compound & symmetry & theory & bulk modulus K [GPa] \\
\hline
orthorhombic C$_{15}$H$_9$N & Fdd2 & r²SCAN+rVV10 & 16 \\
orthorhombic AgMnTiS$_4$ & Imma & r2SCAN & 79 \\